moissanite-6H (SiC), P63mc starting geometry (form 1) by GFN1-xTB (tight binding) => energy relative to the P3m1 phase 2.01 meV per atom